Computed values

Compound; Symmetry; Method; Electrons per atom (filled shells, Sc 3d); Band centre from the Fermi level (filled shells, Sc 3d) [eV]; Electrons per atom (filled shells, Rh 4d); Band centre from the Fermi level (filled shells, Rh 4d) [eV]; Electrons per atom (filled shells, Ga 4s); Band centre from the Fermi level (filled shells, Ga 4s) [eV]
orthorhombic Sc5Rh6Ga; Immm; DFT-r2SCAN; 1.8; -2.84; 8.4; -2.97; 1.2; -7.35